Calculated properties

ωB97X-D3(BJ) predicts that gaseous MoCl5(AsH3)⁻ (triplet, anion of: (arsine)pentachloromolybdenum) has a ∠(Cl–Mo–Cl)_max of 171 deg. ωB97X-D3(BJ) gives gaseous MoMeCl5 (name: pentachloro(methyl)molybdenum) a ∠(Cl–Mo–Cl)_max of 172 deg. ωB97X-D3(BJ) gives gaseous MoCl4Br⁻ (triplet, anion of: bromotetrachloromolybdenum) a ∠(Cl–Mo–Cl)_max of 120 deg.